Compound, Case, Method, Remark, a_iso(²⁷Al) [MHz], ²⁷Al anisotropic hyperfine constant b (A∥ = a + 2b) [MHz]
corundum (aluminum oxide), "vacancy–chlorine complex (V_Al–Cl_O), charge -1, spin 1/2, about C1 symmetry, nucleus: Al with 6 O at 1.76 to 2.08 Å, 1.95 Å from the atom with the most spin", DD-PBE0 on HSE06 geometries, the isotropic part lacks core polarization, -15.9, 1.15